α-cristobalite SiO₂(101) with 4.9 ≡Si–OH per nm² and 4.9 added HF per nm², recoil ejection of F from the surface, kick along the outward normal to the F atom, which has no covalent bonds to the surface and lies 1.97 Å below the highest atom, 1.63 nm² cell at 0 K / r2SCAN molecular dynamics (remark: not checked against measurements) / outward kinetic energy left to the HF once it has escaped (estimated after a recoil of 3.806 eV): 0.30 eV / outward kinetic energy left to the HF once it has escaped (estimated after a recoil of 6.344 eV): 1.78 eV / outward kinetic energy left to the HF once it has escaped (estimated after a recoil of 10.06 eV): 3.90 eV
amorphous InZnO_x (In/Zn = 1/1), O atom (bonded to 4 Zn; 3.69 Å from the defect) at interstitial H (charge -1; as a hydroxyl; nearest metals In at 2.6 Å, Zn at 2.6 Å, In at 2.6 Å, In at 2.9 Å and Zn at 2.9 Å) / DFT (r2SCAN) (remark: such values missed their lab check; a learned potential made the glass; metals trap two of the electrons, and in HSE06 such forms are almost never as stable as charge +1; includes a lasting rearrangement of the glass) / quadrupole coupling C_Q of ¹⁷O: -2.87 MHz / field-gradient asymmetry η: 0.23
diffusion of Re along the (112̄1)[11̄00] symmetric tilt GB in hcp Ru / DFT-PBEsol (remark: the same calculation in r2SCAN missed its lab check) / energy of the substitutional Re above the most stable state of Re there: 0.00 eV / energy of the pair of substitutional Re and a vacancy on Ru sites above the most stable state of Re there: 2.05 eV
Mo (space group Im3̄m), ordered alloy with Nb substituting for 1 of 16 Mo atoms, Mo₁₅Nb cell in Pm-3m, no net charge, uniaxial-stress tension in [100], other stress components zero / DFT (r2SCAN) / strain energy (at 15% tensile strain): 298.9 meV/atom / strain energy (at 17.5% tensile strain): 365.7 meV/atom
(100) surface of LiF, ligand transfer F* + SiCl(CH3)3 → Cl* + SiF(CH3)3, which hands Cl to a top Li atom (originally bonded to 5 F), A = 1.18 nm² per surface cell / r2SCAN+rVV10 (remark: not checked against measurements; the product has a lower form) / reaction energy (from the separated reactants to the separated products): 1.59 eV / desorption energy of the gaseous product: 1.14 eV
Rh (space group Fm-3m), Cu-O pair (Cu on Rh's site and interstitial O), 108-site supercell, 1.84 Å apart, sharing no host neighbours, O beside 3 Rh / DFT (r2SCAN) / change in the relaxation volume on pairing: -1.1 Å³ / largest displacement of a host atom: 0.23 Å / Bader charge of Cu: 0.40 e / shortest Cu-Rh distance: 2.50 Å / displacement of Cu off the lattice site: 0.31 Å / Bader charge of O: -0.88 e
gas-phase oxidative addition of CH₄ to RuCl₂(CO)₂ to form RuH(CH₃)Cl₂(CO)₂ / r2SCAN-D4//ωB97X-D3(BJ) (remark: the same calculation in ωB97M-V missed its lab check on transition metals' reaction enthalpies; a species has a lower, rearranged form) / reaction enthalpy at 298 K: 74.4 kJ/mol
isolated Zn adatom at the A-type step (square microfacet) of Hf(0001) / RPBE (remark: the same calculation in r2SCAN+rVV10 missed its lab check on barriers; the slab's magnetism may be an artefact) / hopping barrier on the upper terrace: 0.132 eV / hopping barrier along the step's foot: 0.358 eV / barrier for descending the step by a hop, from its upper edge: 0.441 eV / Ehrlich-Schwoebel barrier by a hop (descent saddle less terrace saddle): 0.430 eV / barrier for descending the step by exchange, from its upper edge: 0.885 eV / Ehrlich-Schwoebel barrier by exchange (descent saddle less terrace saddle): 0.874 eV
Si dangling bond (backed by three O) with added O near the interface of SiO2 on Si0.5Ge0.5(001) strained to Si, 3.2 Å from interface 2 on the amorphous SiO₂ side / DFT (r2SCAN) (remark: one site in one model; the site was built around H, so may be tight; a lower structure may be missing; the passivant also bonds to other atoms; not checked against measurements) / binding energy (positive if bound) relative to a free O atom (charge -1 before and after): 8.26 eV / binding energy (positive if bound) relative to a free O atom (Fermi level at the VBM of Si0.5Ge0.5): 7.51 eV / binding energy (positive if bound) relative to a free O atom (Fermi level at mid-gap of Si0.5Ge0.5): 7.72 eV / binding energy (positive if bound) relative to a free O atom (Fermi level at the CBM of Si0.5Ge0.5): 7.93 eV
baddeleyite (ZrO₂), Tc_Zr center, overall spin moment 2 μB when the defect charge is -3, 1 μB when it is -4, metastable arrangement when it is -4 / hybrid DFT (HSE06) (remark: one charge is never the lowest (negative U); the spin is unsure; one charge would lose its carrier to a band; such energies were too low in their lab check) / vertical photoionization energy (electron release from charge -4): 1.32 eV
amorphous phase of In-Ga-Zn-O with 5:1:6 cation stoichiometry, In atom (with a share of the trapped electrons; neighbours O at 2.12, 2.15 and 2.20 Å; nearest metal Zn at 2.60 Å; 1.27 Å from the defect) at an O vacancy (charge 0; the missing O was bonded to 1 In and 2 Zn; nearest metals In at 1.3 Å, Zn at 1.7 Å, Zn at 2.7 Å, Zn at 2.8 Å and Zn at 3.2 Å) / HSE06 on r2SCAN geometries (remark: such values missed their lab check, which had only other elements; a learned potential made the glass; includes a lasting rearrangement of the glass) / quadrupole coupling C_Q of ¹¹⁵In: -326 MHz / field-gradient asymmetry η: 0.44
CaAu2 (space group Imma), (100) top surface, current in that plane and perpendicular to [010], single crystal with fully diffuse surfaces / r2SCAN + a Boltzmann size-effect model (remark: not checked against measurements; its bulk resistivity comes from a calculation that missed its lab check) / thin-film resistivity at 295 K (5 nm thick): 26.6 μΩ cm / thin-film resistivity at 295 K (10 nm thick): 20.1 μΩ cm / thin-film resistivity at 295 K (20 nm thick): 16.2 μΩ cm
amorphous CaMgSi2O6, one Ar atom, at one cell's bottleneck, in a ring of 1 Ca, 2 Mg, 3 Si and 6 O atoms, centred 1.97 Å from the nearest atom of the undisturbed glass, closest contact Ar to O 2.52 Å, at the transition state / r2SCAN+rVV10 (remark: a learned potential made the glass; bonds of the glass change) / Bader charge of Ar: -0.04 e / largest displacement of an atom of the glass: 1.88 Å / strain energy of the glass: 1.41 eV / strain energy that stays once the gas is removed: 0.63 eV
amorphous phase of In-Ga-Zn-O with 1:2:1 cation stoichiometry, O atom (bonded to 2 Ga and 1 Zn; 3.90 Å from the defect) at an O vacancy (charge 0; the missing O was bonded to 2 In, 1 Ga and 1 Zn; nearest metals Zn at 1.7 Å, In at 2.1 Å, In at 2.1 Å, Ga at 2.5 Å and In at 3.3 Å) / DFT (r2SCAN) (remark: such values missed their lab check; a learned potential made the glass) / quadrupole coupling C_Q of ¹⁷O: 5.02 MHz / field-gradient asymmetry η: 0.32
baddeleyite-type HfO₂, Ba_Hf–Ta_Hf complex, total spin moment of 1 μB in the +2 charge state and 0 μB in the +1 charge state / HISS (remark: such barriers missed their lab check, and real ones can be far lower) / classical capture barrier from the configuration-coordinate curves (electron capture at charge +2): 2.35 eV
zinc-blende GaAs, Ga_As–Hᵢ complex, charge -1, Cs symmetry, atom: the defect's H, with 2 Ga as neighbours / DFT (r2SCAN) (remark: the cell may be too small) / on-site force constant (stiffest axis, with all other atoms held): 13.2 eV/Å² / on-site force constant (middle axis, with all other atoms held): 3.10 eV/Å² / on-site force constant (softest axis, with all other atoms held): 0.54 eV/Å² / harmonic zero-point energy with H less that with D: 57 meV
Ga vacancy near the interface of coherently strained Al₀.₅Ga₀.₅N on GaN(0001), d = 4.2 Å from interface 2 into GaN, (0001̄) N-face of GaN abutting Al₀.₅Ga₀.₅N, NN: 4 N / hybrid DFT (HSE06) (remark: one site in one model; this method missed its lab check) / isotropic N-14 hyperfine coupling of the atom with the most spin (charge state -2): 38.4 MHz
clean Al(111) single-crystal surface, ordered monolayer of the thiol C8H18S (R-SH → RS* + ½ H2, R = octyl), coverage 4.15 molecules nm⁻², 2 per surface cell / r2SCAN+rVV10 on rev-vdW-DF2 geometries (remark: this kind of calculation missed its lab check; such changes were mostly too negative; a thicker slab binds a little more weakly) / change in work function on coating: -0.98 eV
Al2 Cu1 (space group I4/mcm), Ge randomly substituted for Al, concentration 18% on the aluminum sublattice, 11.9 per 100 sites overall / LDA on PBEsol geometries / density of states at the Fermi level: 0.29 states/(eV atom)
amorphous Si2N2O with 1.7 NH2, 3.4 OH and 3.4 NH per nm², etch step (*N)(*O)2Si(NH2) + HF(g) + HF(g) → (*N)(*O)2SiF + HF(g) + NH3(g) (HF replacing NH2, with a second HF as the proton's relay), at the Si that starts bonded to O at 1.63, O at 1.64, N at 1.71 and N at 1.72 Å, whose 1.71 Å bond breaks, 1.18 nm² cell / RPBE//r2SCAN+rVV10 (remark: not checked against measurements; its edge-sharing tetrahedra may be unusually reactive; one patch of a glass that a learned potential made; one site of one small amorphous model; the surface is metastable, as it has a lower form) / reaction energy (from the separated reactants to the separated products): -0.94 eV / reaction energy (from the separated reactants to the adsorbed products, before desorption): -1.46 eV / desorption energy of both gaseous products: 0.52 eV
an O vacancy near the interface of Al2O3 on In-terminated InP(001), 5.8 Å into the amorphous Al2O3 from interface 1, the upper cation-terminated (001) face of InP against Al2O3, total charge +1, reaction: H in the O vacancy → the vacancy + H on a nearby anion / HISS (remark: one path at one site in one model; the products have a lower arrangement; not checked against measurements) / reverse barrier: 0.20 eV / reaction energy (final less initial state): 2.24 eV
H interstitial in amorphous In-Si-O (In:Si = 5:1), Δμ = 0 relative to ½H₂, EF = CBM, sample 1 with 155 atoms / HSE06 (relaxed in HSE06) (remark: a learned potential made the glass; not checked against measurements; includes a lasting rearrangement of the glass) / formation energy at the most stable site (charge -1, as a hydroxyl beside two trapped electrons): 0.09 eV
amorphous InGaZnO₄, O atom (bonded to 2 Ga and 1 Zn; 2.32 Å from the defect) at an O vacancy with one H 3.5 Å away (charge -1; as H on metal; the missing O was bonded to 3 In and 1 Ga; the metals nearest to the vacant site are In at 1.6 Å, In at 1.8 Å, In at 2.2 Å, Zn at 3.5 Å and Ga at 3.6 Å) / DFT (r2SCAN) (remark: not checked against measurements; a learned potential made the glass; metals trap two of the electrons, and in HSE06 such forms are almost never as stable as charge +1; without the cell's charged background, about 0.2 eV higher per unit of positive charge; with the core hole its sign may differ) / initial-state O 1s binding-energy shift (relative to its element's mean in the defect-free film): -0.61 eV / initial-state O 1s binding-energy shift (relative to the same atom without the defect): -0.28 eV
reaction HCl* → Cl* + H* on Al/Cu-terminated η2-CuAl(001) (axes b < c < a) / RPBE//rev-vdW-DF2 (remark: not checked against measurements) / reaction energy (each species adsorbed separately): -1.66 eV